Calculated properties

- Tl$_{2}$MnBr$_{2}$Cl$_{4}$ (space group I4/mmm): PBEsol net magnetic moment 0.33 μB/atom
- RhAg$_{2}$F$_{8}$ (space group C2/m): r²SCAN (remark: doubtful: it relaxed to a cell whose proportions differ from the given one's by over 8%) net magnetic moment 0.27 μB/atom
- EuCdSn (space group P6$_{3}$mc), (10$\bar{1}$0) slab, film 4.2 angstroms in thickness: HISS net magnetic moment 2.34 μB/atom
- Ir$_{2}$CoZn (space group I$\bar{4}$m2), (100) slab, film 9.2 angstroms in thickness: r²SCAN net magnetic moment 0.40 μB/atom
- SrCrMn2F8 (space group Cmmm): HSE06 (remark: not the ground state) net magnetic moment 1.17 μB/atom
- GdPt2Ge2 (space group P4/nmm), (100) surface, 4.3 Å film: HSE06 net magnetic moment 1.41 μB/atom
- SrNi$_{2}$F$_{6}$ (space group P$\bar{3}$1m), (11$\bar{2}$0) slab, film 10.4 angstroms in thickness: WC net magnetic moment 0.44 μB/atom
- CoNi$_{5}$ (space group Cmmm): HSE06 net magnetic moment 0.99 μB/atom
- Fe$_{3}$PtNi$_{4}$ (space group Cmmm): r2SCAN+rVV10 net magnetic moment 1.53 μB/atom
- AlB2-type chromium diboride: TM net magnetic moment 0.46 μB/atom
- UPAs (space group P4/nmm): MVS net magnetic moment 0.61 μB/atom
- Rh$_{3}$Co$_{5}$ (space group P2/m): r²SCAN net magnetic moment 1.55 μB/atom
- Mn$_{3}$Pd$_{7}$ (space group C2/m), (100) slab, film 6.8 angstroms in thickness: PBEsol (remark: not the ground state) net magnetic moment 1.42 μB/atom
- Pt$_{7}$Ni$_{2}$ (space group P$\bar{3}$1m), (11$\bar{2}$0) slab, film 9.4 angstroms in thickness: r²SCAN net magnetic moment 0.49 μB/atom
- RhPd4Ni4, (100) film, about 8 Å thick (on the ordered crystal's own axes), with Pt for the outermost Ni: HSE06 net magnetic moment 0.70 μB/atom
- Tl$_{2}$MnSnTe$_{4}$ (space group I$\bar{4}$2m), (100) slab, film 8.4 angstroms in thickness: PBEsol (remark: not the ground state) net magnetic moment 0.62 μB/atom